HSE06 run on inverse Heusler Mn2CoGa [F-43m] (remark: doubtful: it includes the strain energy of another functional's geometry) finished: formation energy = 0.17 eV per atom